Calculated properties

With MVS, we obtain for NaMoAl<sub>2</sub>F<sub>6</sub> (space group No. 225) (at the lattice parameters of NaMoTl<sub>2</sub>F<sub>6</sub>) a largest single-site spin moment (m<sub>max</sub>) of 2.588 Bohr magnetons.